First-principles data

With r2SCAN-D4/SMD//B3LYP-D4 with 12 explicit outer waters, we obtain for the complexation reaction [MoO2(OH)2(H2O)] + C4H6O6 ⇌ [MoO2(C4H5O6)(OH)(H2O)] + H2O in aqueous medium (ligand, in any protonation state: L-tartrate) (remark: not checked against measurements, and ωB97M-V/SMD's mean absolute error on binding constants is 1.8 log units) a log10 of the equilibrium constant at 25 °C of 6.5.
With PBE0-D3(BJ)/SMD//B3LYP-D4 with no outer waters, we obtain for [Sb(OH)4]⁻ + C2H4O2 = [Sb(C2H3O2)(OH)3]⁻ + H2O (aqueous) (ligand, in any protonation state: acetate) (remark: not checked against measurements, and ωB97M-V/SMD's mean absolute error on binding constants is 8.1 log units) a log10 of the equilibrium constant at 25 °C of 8.2.
Calculations on the aqueous equilibrium [Hf(OH)4(H2O)2] + C2H6O2 ⇌ [Hf(C2H5O2)(OH)3(H2O)] + 2 H2O (ligand, in any protonation state: ethylene glycol) with DLPNO-CCSD(T)/CBS//B3LYP-D4 plus ωB97M-V/SMD solvation with no outer waters (remark: not checked against measurements, and ωB97M-V/SMD's mean absolute error on binding constants is 8.1 log units) yield a log10 of the equilibrium constant at 25 °C of 1.8.
Calculations on the aqueous equilibrium [Ge(OH)5]⁻ + C2H5NO2 ⇌ [Ge(C2H4NO2)(OH)4]⁻ + H2O (ligand, in any protonation state: glycinate) with DLPNO-CCSD(T)/CBS//B3LYP-D4 plus ωB97M-V/SMD solvation with no outer waters (remark: not checked against measurements, and ωB97M-V/SMD's mean absolute error on binding constants is 8.1 log units) yield a log10 of the equilibrium constant at 25 °C of 2.5.